Simulation summary

compound & system & functional & remark & result \\
\hline
amorphous As2Se3 & reaction As-As + HCl → As-Cl + H-As of one molecule with one As-As bond, at one 2.52 Å bond picked as typical, with the attacked As bonded to 2 Se and 1 As, and the leaving As to 2 Se and 1 As at angles of 93° and 106° to the bond & transition-state theory on r2SCAN+rVV10 & not checked against measurements; a learned potential made the glass; other bonds change too; may be several orders of magnitude too high; the highest of 4 saddles; rough, as the saddle's unstable mode wasn't resolved; no tunnelling or back reaction & log10 of the rate constant in s⁻¹ (once the molecule is beside the bond, 25 °C) -16.4; log10 of the rate per bond in s⁻¹ (in equilibrium with the gas at 1 bar, 25 °C) -19.4 \\
inward diffusion of P at the Si/Ti-terminated C54-TiSi2(131) surface & axes a < b < c, 1.4 P atoms/nm², from its most stable site on the surface to that up to 2.15 Å deep & BEEF-vdW + harmonic transition-state theory on rescaled rev-vdW-DF2 geometries and vibrations & not checked against measurements; the saddle leads to a state with a displaced host atom & log10 of the rate constant in s⁻¹ (200 °C) -31.1; log10 of the rate constant in s⁻¹ (300 °C) -23.5; log10 of the rate constant in s⁻¹ (400 °C) -18.2 \\